Q: What does r2SCAN meta-GGA give for an O atom (bonded to 1 Ga and 2 Zn; 2.90 Å from the defect) at two interstitial H from a split H2 (charge 0; as one H on metal and a hydroxyl; the metals nearest to either H are Zn at 1.6 Å, Ga at 2.4 Å, Zn at 2.5 Å, Ga at 2.6 Å and Zn at 2.7 Å) in a-InGaZnO₄ at a low density of 5.53 g/cm³ (remark: such values missed their lab check; a learned potential made the glass)?
A: The nuclear quadrupole coupling constant C_Q of ¹⁷O is 3.63 MHz and the electric-field-gradient (EFG) asymmetry η is 0.17.